{"compound": "BaSnZr2O6", "space_group": "Amm2", "method": "SCAN", "mh* (harmonic average over directions) [mₑ]": 2.743}
{"compound": "NaLiZnTe₂", "space_group": "P3m1, trigonal", "method": "DFT-r2SCAN", "mh* (harmonic average over directions) [mₑ]": 0.460}